DFT results

Task: estimate the r²SCAN+U result for Ni(ClO4)2 (R-3).
Answer: bulk modulus 13 GPa

Task: estimate the r²SCAN+rVV10 result for the (0001) facet of InSnSe3 (P-31m).
Answer: ionization energy 5.84 eV

Q: What does DFT (r2SCAN) give for NdZn11 (I41/amd)?
A: The formation energy is -0.26 eV/atom.

Q: What does DFT (r2SCAN) give for the (102) surface of NbAu (P4/nmm)?
A: The surface energy is 1.89 J/m2.

Task: estimate the r²SCAN+rVV10 result for the (101) facet of MgC20N2F28 (P-1).
Answer: surface energy 0.16 J/m2

Q: What does DFT (r2SCAN) give for the (110) facet of full-Heusler Co2VGa?
A: The adsorption energy of O by r2SCAN is -1.556 eV.

Q: What does r²SCAN+rVV10 give for Zr4AlN2 (Cmcm)?
A: The net magnetic moment is 0.00 μB/atom.

Task: estimate the DFT (r2SCAN) result for the (101) facet of Ca2BiF2 (I4/mmm).
Answer: work function 3.74 eV

Q: What does hybrid DFT (HSE06) give for InGa2N3 (Cmc21)?
A: The volume is 12.6 Å³/atom.

Q: What does r²SCAN+rVV10 give for Nb3VTe8 (P-6m2)?
A: The density is 6.91 g/cm³, the energy above competing phases is 38 meV/atom, the cohesive energy is 4.28 eV/atom and the states at Fermi level is 0.41 per eV per atom.

Q: What does r²SCAN+rVV10 give for Cs2Y2Sb2Se9 (C2/m)?
A: The volume is 29.9 Å³/atom.

Q: What does r²SCAN+rVV10 give for Pb2BiAsTe2 (C2/c)?
A: The formation energy is -0.27 eV/atom.